Crystal  Space group  Case  Method  Remark  Griffith work of fracture after relaxation (both fracture surfaces together) [J/m²]
Mo  Im-3m  cleavage fracture on a (100) plane decorated with Pd_Mo substitutional defects, 1 Pd per 4 primitive in-plane unit cells (planar density 2.52 × 10¹⁴ cm⁻²), electrically neutral cell, fracture plane between layers initially 1.58 Å apart  PBEsol on rescaled r²SCAN geometries  not checked against measurements; may be of another magnetic state  6.12